Computed values

| crystal | case | method | remark | result |
|---|---|---|---|---|
| amorphous InGaZnO4 of low density (4.75 g/cm³) | O atom (bonded to 3 In; 3.45 Å from the defect) at interstitial H (charge -1; as H on metal; nearest metals Ga at 1.6 Å, In at 2.2 Å, Zn at 3.5 Å, Zn at 3.8 Å and In at 4.0 Å) | r²SCAN | such values missed their lab check; a learned potential made the glass; usually not the lowest form at this charge | quadrupole coupling C_Q of ¹⁷O 3.74 MHz; field-gradient asymmetry η 0.58 |
| amorphous In-Zn mixed oxide with a molar In-to-Zn ratio of 1:3 | O atom (bonded to 4 Zn; to 5 Zn without the defect; 1.77 Å from the defect) at an O vacancy holding two H (charge +2; as one H on metal and a hydroxyl; the missing O was bonded to 2 In and 2 Zn; nearest metals Zn at 1.8 Å, Zn at 2.3 Å, In at 2.5 Å, In at 2.6 Å and Zn at 2.8 Å) | LAK on r²SCAN geometries | such values missed their lab check; a learned potential made the glass | quadrupole coupling C_Q of ¹⁷O -3.15 MHz |
| a-In–Ga–Zn–O with cation ratio In:Ga:Zn = 1:1:2 | O atom (bonded to 2 In and 1 Ga; 2.83 Å from the defect) at interstitial H (charge -1; as H on metal; nearest metals Ga at 1.6 Å, Zn at 2.1 Å, Ga at 2.6 Å, Zn at 2.7 Å and Ga at 3.1 Å) | r²SCAN | such values missed their lab check; a learned potential made the glass; usually not the lowest form at this charge | quadrupole coupling C_Q of ¹⁷O 5.27 MHz; field-gradient asymmetry η 0.16 |
| amorphous In-Ga mixed oxide with a molar In-to-Ga ratio of 1:1 | O atom (bonded to 3 In and 1 Ga; 3.19 Å from the defect) at an O vacancy (charge 0; the missing O was bonded to 4 In; nearest metals In at 1.7 Å, In at 2.1 Å, In at 2.5 Å, In at 2.6 Å and Ga at 3.8 Å) | LAK on r²SCAN geometries | such values missed their lab check; a learned potential made the glass; includes a lasting rearrangement of the glass | quadrupole coupling C_Q of ¹⁷O 2.61 MHz |
| amorphous In-Ga oxide (In:Ga = 3:1) | O atom (bonded to 2 In and 1 Ga; to 3 In and 1 Ga without the defect; 2.74 Å from the defect) at an O vacancy holding two H (charge +2; as one H on metal and a hydroxyl; the missing O was bonded to 2 In and 2 Ga; nearest metals Ga at 2.0 Å, In at 2.2 Å, Ga at 2.2 Å, In at 2.7 Å and Ga at 3.4 Å) | HSE06 on r²SCAN geometries | such values missed their lab check; a learned potential made the glass | quadrupole coupling C_Q of ¹⁷O -4.89 MHz |
| a-In–Ga–Zn–O with cation ratio In:Ga:Zn = 2:1:3 | O atom (bonded to 3 Zn at 1.93 Å), pristine, quenched model 2 | r²SCAN | such values missed their lab check; a learned potential made the glass | quadrupole coupling C_Q of ¹⁷O -1.90 MHz; field-gradient asymmetry η 0.61 |
| a-In–Ga–Zn–O with cation ratio In:Ga:Zn = 4:2:3 | O atom (bonded to 3 In and 1 Zn at 1.96 to 2.21 Å), pristine, quenched model 1 | HSE06 on r²SCAN geometries | such values missed their lab check; a learned potential made the glass | quadrupole coupling C_Q of ¹⁷O 2.64 MHz |
| a-In–Ga–Zn–O with cation ratio In:Ga:Zn = 10:1:1 | O atom (bonded to 4 In; 2.53 Å from the defect) at an O vacancy (charge 0; the missing O was bonded to 4 In; nearest metals In at 2.0 Å, In at 2.0 Å, In at 2.5 Å, In at 3.0 Å and Zn at 3.4 Å) | r²SCAN | such values missed their lab check; a learned potential made the glass; it may ionize in a larger cell | quadrupole coupling C_Q of ¹⁷O -1.92 MHz; field-gradient asymmetry η 0.40 |
| amorphous In-Ga-Zn oxide (In:Ga:Zn = 1:2:1) | O atom (bonded to 3 Ga; 2.82 Å from the defect) at interstitial H (charge +1; as a hydroxyl; nearest metals Ga at 2.4 Å, Ga at 2.4 Å, Ga at 2.7 Å, Ga at 2.8 Å and Ga at 3.2 Å) | LAK on r²SCAN geometries | such values missed their lab check; a learned potential made the glass; includes a lasting rearrangement of the glass | quadrupole coupling C_Q of ¹⁷O 4.58 MHz |
| a-In–Ga–Zn–O with cation ratio In:Ga:Zn = 4:1:1 | O atom (bonded to 1 In, 2 Ga and 1 Zn at 1.91 to 2.14 Å), pristine, quenched model 4 | LAK on r²SCAN geometries | such values missed their lab check; a learned potential made the glass | quadrupole coupling C_Q of ¹⁷O 1.77 MHz |
| amorphous In-Ga mixed oxide with a molar In-to-Ga ratio of 1:2 | O atom (bonded to 2 In and 2 Ga at 2.07 to 2.23 Å), pristine, quenched model 2 | LAK on r²SCAN geometries | such values missed their lab check; a learned potential made the glass; the sign means little, as η is near 1 | quadrupole coupling C_Q of ¹⁷O 1.78 MHz |
| amorphous Ga-Zn mixed oxide with a molar Ga-to-Zn ratio of 2:1 | O atom (bonded to 2 Ga and 1 Zn; 3.52 Å from the defect) at an O vacancy (charge 0; the missing O was bonded to 3 Ga; nearest metals Ga at 1.4 Å, Ga at 1.6 Å, Ga at 2.3 Å, Zn at 3.2 Å and Ga at 3.3 Å) | r²SCAN | such values missed their lab check; a learned potential made the glass | quadrupole coupling C_Q of ¹⁷O 6.14 MHz; field-gradient asymmetry η 0.57 |
| a-In–Ga–Zn–O with cation ratio In:Ga:Zn = 5:1:3 | O atom (bonded to 3 In at 1.99 to 2.11 Å), pristine, quenched model 4 | LAK on r²SCAN geometries | such values missed their lab check; a learned potential made the glass | quadrupole coupling C_Q of ¹⁷O -3.67 MHz |
| amorphous Ga-Zn oxide (Ga:Zn = 5:1) | O atom (bonded to 2 Ga and 1 Zn; 3.67 Å from the defect) at an O vacancy (charge +2; the missing O was bonded to 4 Ga; nearest metals Ga at 1.9 Å, Ga at 2.1 Å, Ga at 2.2 Å, Ga at 2.4 Å and Ga at 3.6 Å) | r²SCAN | such values missed their lab check; a learned potential made the glass | quadrupole coupling C_Q of ¹⁷O 5.60 MHz; field-gradient asymmetry η 0.70 |
| a-In–Ga–Zn–O with cation ratio In:Ga:Zn = 5:1:6 | O atom (bonded to 2 In and 2 Zn; 3.83 Å from the defect) at interstitial H (charge -1; as a hydroxyl; nearest metals Zn at 2.4 Å, Ga at 2.5 Å, Zn at 2.6 Å, In at 2.8 Å and In at 3.0 Å) | LAK on r²SCAN geometries | such values missed their lab check; a learned potential made the glass; it may ionize in a larger cell; metals trap two of the electrons, and in HSE06 such forms are almost never as stable as charge +1 | quadrupole coupling C_Q of ¹⁷O 1.99 MHz |
| amorphous In-Zn oxide (In:Zn = 1:5) | O atom (bonded to 4 Zn; 2.62 Å from the defect) at an O vacancy (charge +2; the missing O was bonded to 4 Zn; nearest metals Zn at 1.9 Å, Zn at 2.0 Å, Zn at 2.1 Å, Zn at 2.5 Å and Zn at 2.9 Å) | r²SCAN | such values missed their lab check; a learned potential made the glass | quadrupole coupling C_Q of ¹⁷O -1.88 MHz; field-gradient asymmetry η 0.85 |
| a-In–Ga–Zn–O with cation ratio In:Ga:Zn = 3:1:2 | O atom (bonded to 3 In and 1 Zn at 1.98 to 2.17 Å), pristine, quenched model 6 | r²SCAN | such values missed their lab check; a learned potential made the glass | quadrupole coupling C_Q of ¹⁷O 1.05 MHz; field-gradient asymmetry η 0.37 |
| amorphous Ga-Zn mixed oxide with a molar Ga-to-Zn ratio of 1:2 | O atom (bonded to 2 Ga and 2 Zn; to 1 Ga and 2 Zn without the defect; 3.59 Å from the defect) at an O vacancy (charge +2; the missing O was bonded to 4 Zn; nearest metals Zn at 2.1 Å, Zn at 2.4 Å, Zn at 2.5 Å, Zn at 2.9 Å and Ga at 3.0 Å) | LAK on r²SCAN geometries | such values missed their lab check; a learned potential made the glass; includes a lasting rearrangement of the glass | quadrupole coupling C_Q of ¹⁷O 2.69 MHz |
| amorphous In-Zn mixed oxide with a molar In-to-Zn ratio of 1:2 | O atom (bonded to 2 In and 2 Zn; 2.95 Å from the defect) at an O vacancy holding one H (charge +1; as H on metal; the missing O was bonded to 3 In and 1 Zn; nearest metals Zn at 2.1 Å, In at 2.1 Å, In at 2.6 Å, In at 3.1 Å and In at 3.2 Å) | LAK on r²SCAN geometries | such values missed their lab check; a learned potential made the glass | quadrupole coupling C_Q of ¹⁷O 2.58 MHz |
| a-In–Ga–Zn–O with cation ratio In:Ga:Zn = 1:3:2 | O atom (bonded to 1 In, 1 Ga and 2 Zn; 3.40 Å from the defect) at an O vacancy (charge +2; the missing O was bonded to 1 In and 2 Ga; nearest metals Ga at 2.3 Å, In at 2.3 Å, Ga at 2.8 Å, Ga at 3.2 Å and Ga at 3.2 Å) | r²SCAN | such values missed their lab check; a learned potential made the glass | quadrupole coupling C_Q of ¹⁷O -2.96 MHz; field-gradient asymmetry η 0.61 |
| amorphous In2O3 | O atom (bonded to 4 In; 3.20 Å from the defect) at an O vacancy holding one H (charge +1; as H on metal; the missing O was bonded to 4 In; nearest metals In at 1.9 Å, In at 2.2 Å, In at 2.3 Å, In at 2.5 Å and In at 3.7 Å) | LAK on r²SCAN geometries | such values missed their lab check; a learned potential made the glass | quadrupole coupling C_Q of ¹⁷O -1.91 MHz |
| a-In–Ga–Zn–O with cation ratio In:Ga:Zn = 2:1:2 | O atom (bonded to 3 In and 1 Zn; 2.89 Å from the defect) at an O vacancy holding two H (charge 0; as two H on metals; the missing O was bonded to 2 In and 2 Zn; nearest metals In at 2.2 Å, In at 2.2 Å, Zn at 2.6 Å, Zn at 3.1 Å and In at 3.7 Å) | LAK on r²SCAN geometries | such values missed their lab check; a learned potential made the glass | quadrupole coupling C_Q of ¹⁷O -3.16 MHz |
| amorphous In-Ga-Zn oxide (In:Ga:Zn = 1:3:6) | O atom (bonded to 2 Ga and 2 Zn at 1.92 to 2.01 Å), defect-free, quenched sample 4 | LAK on r²SCAN geometries | such values missed their lab check; a learned potential made the glass | quadrupole coupling C_Q of ¹⁷O 2.79 MHz |